{"formula": "NpPd2Cs2Se4", "sg": "C2/m", "xc": "r²SCAN+rVV10", "sizes of spin moments (with spin-orbit coupling, Np) [μB]": 2.94, "net spin moment (with spin-orbit coupling) [μB per formula unit]": 2.55}
{"formula": "Cu4Pd", "sg": "P42/m", "xc": "DFT (r2SCAN)", "shear modulus [GPa]": 50.9, "Young's modulus [GPa]": 139, "Poisson ratio": 0.36, "density [g/cm³]": 9.80, "hydrostatic bulk modulus [GPa]": 168, "universal anisotropy index": 1.8}
{"formula": "ULaCl6", "sg": "P-6", "xc": "r²SCAN+U", "nearest neighbours (U–Cl) [Å]": 2.94, "nearest neighbours (La–Cl) [Å]": 2.95}
{"formula": "Fe4NiMgO8", "sg": "C2/m", "xc": "r²SCAN+U", "field gradient Vzz (Mg) [×10²¹ V/m²]": 0.30, "field gradient's asymmetry (Mg)": 0.32, "quadrupole coupling size (Mg) [MHz]": 1.45, "highest NQR line (Mg) [MHz]": 0.427, "field gradient Vzz (Ni) [×10²¹ V/m²]": 1.83, "field gradient's asymmetry (Ni)": 0.02}
{"formula": "GaReSi", "sg": "P4/nmm", "xc": "DFT (r2SCAN)", "mean Bader basin volume (Re) [Å³]": 17.8, "mean Bader basin volume (Ga) [Å³]": 12.3, "mean Bader basin volume (Si) [Å³]": 10.7}
{"formula": "Zn2Cu3Sr3", "sg": "Cmcm", "xc": "DFT (r2SCAN)", "field gradient Vzz (Zn) [×10²¹ V/m²]": 5.42, "field gradient's asymmetry (Zn)": 0.03, "quadrupole coupling size (Zn) [MHz]": 16.0, "highest NQR line (Zn) [MHz]": 4.80}
{"formula": "Ga3Ru4Sc2", "sg": "C2/m", "xc": "DFT (r2SCAN)", "formation energy [eV per atom]": -0.50}
{"formula": "Ni12NbSb3", "sg": "P4/mmm", "xc": "DFT (r2SCAN)", "shear modulus [GPa]": 77.4, "Young's modulus [GPa]": 205, "Poisson ratio": 0.32, "density [g/cm³]": 9.67, "hydrostatic bulk modulus [GPa]": 191, "universal anisotropy index": 0.18}